First-principles data

ωB97X-D3(BJ) predicts that gaseous Sb(NHMe)3⁻ (doublet, anion of: tris(methylamido)antimony) (remark: the ion is at best metastable) has a Hirshfeld partial charge on antimony of 0.09 e, a least positive Hirshfeld charge on one methylamido ligand of -0.40 e, a most positive Hirshfeld charge on one methylamido ligand of -0.31 e, a Hirshfeld atomic spin population of antimony of 0.61, a lowest Hirshfeld spin population on one methylamido ligand of 0.07 and a highest Hirshfeld spin population on one methylamido ligand of 0.16.